Q: What does r2SCAN+rVV10 give for the reaction SiH3CH3(g) → SiH2CH3* + H* (dissociative adsorption; SiH2CH3 goes to the Ga atom and H to the Ge atom) at the two atoms of one dimer (bare Ge and bare Ga) on clean Ge(001)-(2×1) surface (in-plane supercell area 2.56 nm²)?
A: The R(Si-Ga) in the transition-state geometry, new bond is 3.13 Å, the R(H-Ge) in the transition-state geometry, new bond is 1.61 Å, the TS bond length of the Si–H bond that is cleaved is 1.85 Å and the lower bound on the imaginary frequency of the transition state is 219 1/cm.